Computed values

1. orthorhombic AgBiI₄ (space group Imma), (110) slab, atoms: as cut, against: InP: band alignment in G0W0 (on r2SCAN's bands) ΔEc relative to InP (G0W0) 0.21 eV, G₀W₀ VBO for holes coming from InP 0.56 eV, G0W0 limiting barrier height from InP 0.21 eV